Calculated properties

ScTaAl2 [P4/mmm, no. 123] by r2SCAN => Sc 3d partial density of states at the Fermi level per eV per Sc atom 0.68, Ta 5d partial density of states at the Fermi level per eV per Ta atom 0.43, Al 3p partial density of states at the Fermi level per eV per Al atom 0.12
Ca5Ge5Si2 [C2/m, no. 12] by r2SCAN => Ca 3d partial density of states at the Fermi level per eV per Ca atom 0.30, Ge 4s partial density of states at the Fermi level per eV per Ge atom 0.040, Ge 4p partial density of states at the Fermi level per eV per Ge atom 0.38, Si 3p partial density of states at the Fermi level per eV per Si atom 0.37
Sr4InGa [P-1] by r2SCAN => Sr 4d partial density of states at the Fermi level per eV per Sr atom 0.32, In 5s partial density of states at the Fermi level per eV per In atom 0.012, In 5p partial density of states at the Fermi level per eV per In atom 0.62, Ga 4s partial density of states at the Fermi level per eV per Ga atom 0.008, Ga 4p partial density of states at the Fermi level per eV per Ga atom 0.46
MgZr3Rh4 [R-3m, no. 166] by r2SCAN => Zr 4d partial density of states at the Fermi level per eV per Zr atom 0.72, Rh 4d partial density of states at the Fermi level per eV per Rh atom 0.68
V2WRu5 [Pbam, no. 55] by r2SCAN => V 3d partial density of states at the Fermi level per eV per V atom 0.42, W 5d partial density of states at the Fermi level per eV per W atom 0.22, Ru 4d partial density of states at the Fermi level per eV per Ru atom 0.45
Ti3PdPt2Zn2Al [Amm2, no. 38] by r2SCAN => Ti 3d partial density of states at the Fermi level per eV per Ti atom 0.63, Pd 4d partial density of states at the Fermi level per eV per Pd atom 0.16, Pt 5d partial density of states at the Fermi level per eV per Pt atom 0.13, Zn 3d partial density of states at the Fermi level per eV per Zn atom 0.006, Al 3p partial density of states at the Fermi level per eV per Al atom 0.17
BaAg [Cmcm, no. 63] by r2SCAN => Ba 5d partial density of states at the Fermi level per eV per Ba atom 0.98, Ag 4d partial density of states at the Fermi level per eV per Ag atom 0.028
Pr3Pt2 [R-3, no. 148] by r2SCAN => Pr 5d partial density of states at the Fermi level per eV per Pr atom 1.15, Pt 5d partial density of states at the Fermi level per eV per Pt atom 0.15
LaIrIn2Te [P4/mmm] by r2SCAN+rVV10 => Te 5p partial density of states at the Fermi level per eV per Te atom 0.080
Ni3Pd2Cu [C2/m, no. 12] by r2SCAN => Ni 3d partial density of states at the Fermi level per eV per Ni atom 1.15, Pd 4d partial density of states at the Fermi level per eV per Pd atom 0.49, Cu 3d partial density of states at the Fermi level per eV per Cu atom 0.24
Co5Ga2As [Pbam] by r2SCAN => Co 3d partial density of states at the Fermi level per eV per Co atom 0.58, Ga 4s partial density of states at the Fermi level per eV per Ga atom 0.026, Ga 4p partial density of states at the Fermi level per eV per Ga atom 0.12, As 4s partial density of states at the Fermi level per eV per As atom 0.019, As 4p partial density of states at the Fermi level per eV per As atom 0.10
ordered VSe1.5S0.5 [P-6m2, no. 187] by r2SCAN+rVV10 => V 3d partial density of states at the Fermi level per eV per V atom 0.14, Se 4p partial density of states at the Fermi level per eV per Se atom 0.031, S 3p partial density of states at the Fermi level per eV per S atom 0.038
CaPdAuGe [P4/nmm, no. 129] by r2SCAN => Ca 3d partial density of states at the Fermi level per eV per Ca atom 0.37, Pd 4d partial density of states at the Fermi level per eV per Pd atom 0.38, Au 5d partial density of states at the Fermi level per eV per Au atom 0.056, Ge 4s partial density of states at the Fermi level per eV per Ge atom 0.039, Ge 4p partial density of states at the Fermi level per eV per Ge atom 0.60
Fe2RhAl3 [P4/mmm, no. 123] by r2SCAN => Fe 3d partial density of states at the Fermi level per eV per Fe atom 0.80, Rh 4d partial density of states at the Fermi level per eV per Rh atom 0.24, Al 3p partial density of states at the Fermi level per eV per Al atom 0.13
Y3Zr7Ir4 [C2/m, no. 12] by r2SCAN => Y 4d partial density of states at the Fermi level per eV per Y atom 0.87, Zr 4d partial density of states at the Fermi level per eV per Zr atom 0.87, Ir 5d partial density of states at the Fermi level per eV per Ir atom 0.23
V4FeGaC2 [P-6m2] by r2SCAN => V 3d partial density of states at the Fermi level per eV per V atom 0.71, Fe 3d partial density of states at the Fermi level per eV per Fe atom 0.56, Ga 4s partial density of states at the Fermi level per eV per Ga atom 0.002, Ga 4p partial density of states at the Fermi level per eV per Ga atom 0.061, C 2p partial density of states at the Fermi level per eV per C atom 0.042
La2ZnIn3 [Fmmm, no. 69] by r2SCAN => La 5d partial density of states at the Fermi level per eV per La atom 1.13, La 4f partial density of states at the Fermi level per eV per La atom 0.081, Zn 3d partial density of states at the Fermi level per eV per Zn atom 0.012, In 5s partial density of states at the Fermi level per eV per In atom 0.014, In 5p partial density of states at the Fermi level per eV per In atom 0.31
Ni2AlSi [P6_3/mmc, no. 194] by r2SCAN => Ni 3d partial density of states at the Fermi level per eV per Ni atom 0.26, Al 3p partial density of states at the Fermi level per eV per Al atom 0.14, Si 3p partial density of states at the Fermi level per eV per Si atom 0.23
La4AgSn8 [Pmm2] by r2SCAN => La 5d partial density of states at the Fermi level per eV per La atom 0.59, La 4f partial density of states at the Fermi level per eV per La atom 0.067, Ag 4d partial density of states at the Fermi level per eV per Ag atom 0.093, Sn 5s partial density of states at the Fermi level per eV per Sn atom 0.029, Sn 5p partial density of states at the Fermi level per eV per Sn atom 0.31
Rh6Ir2Cu [C2/m, no. 12] by r2SCAN => Rh 4d partial density of states at the Fermi level per eV per Rh atom 1.21, Ir 5d partial density of states at the Fermi level per eV per Ir atom 1.20, Cu 3d partial density of states at the Fermi level per eV per Cu atom 0.35
quadruple perovskite Cu3CdFe4O12 by r2SCAN+U => Cu 3d partial density of states at the Fermi level per eV per Cu atom 0.032, Cd 4d partial density of states at the Fermi level per eV per Cd atom 0.001, Fe 3d partial density of states at the Fermi level per eV per Fe atom 0.097, O 2p partial density of states at the Fermi level per eV per O atom 0.11
Sc2ZnAl3 [Pmm2, no. 25] by r2SCAN => Sc 3d partial density of states at the Fermi level per eV per Sc atom 0.77, Zn 3d partial density of states at the Fermi level per eV per Zn atom 0.012, Al 3p partial density of states at the Fermi level per eV per Al atom 0.18
Zr2B [Cmcm, no. 63] by r2SCAN => Zr 4d partial density of states at the Fermi level per eV per Zr atom 0.83, B 2p partial density of states at the Fermi level per eV per B atom 0.17
rock-salt indium monoselenide by r2SCAN => In 5s partial density of states at the Fermi level per eV per In atom 0.43, In 5p partial density of states at the Fermi level per eV per In atom 0.14, Se 4p partial density of states at the Fermi level per eV per Se atom 0.41
ullmannite-type PdSbS [P2_13, no. 198] by r2SCAN => Pd 4d partial density of states at the Fermi level per eV per Pd atom 0.39, Sb 5s partial density of states at the Fermi level per eV per Sb atom 0.10, Sb 5p partial density of states at the Fermi level per eV per Sb atom 0.18, S 3p partial density of states at the Fermi level per eV per S atom 0.33
La2Ni3Zn2 [C2/m, no. 12] by r2SCAN => La 5d partial density of states at the Fermi level per eV per La atom 0.67, La 4f partial density of states at the Fermi level per eV per La atom 0.068, Ni 3d partial density of states at the Fermi level per eV per Ni atom 0.30, Zn 3d partial density of states at the Fermi level per eV per Zn atom 0.010
Mg8In2Sb [C2/m, no. 12] by r2SCAN => In 5s partial density of states at the Fermi level per eV per In atom 0.10, In 5p partial density of states at the Fermi level per eV per In atom 0.48, Sb 5s partial density of states at the Fermi level per eV per Sb atom 0.037, Sb 5p partial density of states at the Fermi level per eV per Sb atom 0.37
MoRhPt [Imm2, no. 44] by r2SCAN => Mo 4d partial density of states at the Fermi level per eV per Mo atom 0.75, Rh 4d partial density of states at the Fermi level per eV per Rh atom 0.50, Pt 5d partial density of states at the Fermi level per eV per Pt atom 0.30
Sr8Cu3In4N5 [Immm] by r2SCAN => Sr 4d partial density of states at the Fermi level per eV per Sr atom 0.092, Cu 3d partial density of states at the Fermi level per eV per Cu atom 0.027, In 5s partial density of states at the Fermi level per eV per In atom 0.019, In 5p partial density of states at the Fermi level per eV per In atom 0.40, N 2p partial density of states at the Fermi level per eV per N atom 0.055
Y2Rh3ZnGa4 [P-4m2, no. 115] by r2SCAN => Y 4d partial density of states at the Fermi level per eV per Y atom 0.67, Rh 4d partial density of states at the Fermi level per eV per Rh atom 0.59, Zn 3d partial density of states at the Fermi level per eV per Zn atom 0.024, Ga 4s partial density of states at the Fermi level per eV per Ga atom 0.047, Ga 4p partial density of states at the Fermi level per eV per Ga atom 0.47
Nb3S4 [P6_3/m, no. 176] by r2SCAN => Nb 4d partial density of states at the Fermi level per eV per Nb atom 0.85, S 3p partial density of states at the Fermi level per eV per S atom 0.17
InRh2Te3 [P-3m1] by r2SCAN => In 5s partial density of states at the Fermi level per eV per In atom 0.15, In 5p partial density of states at the Fermi level per eV per In atom 0.24, Rh 4d partial density of states at the Fermi level per eV per Rh atom 0.62, Te 5s partial density of states at the Fermi level per eV per Te atom 0.018, Te 5p partial density of states at the Fermi level per eV per Te atom 0.67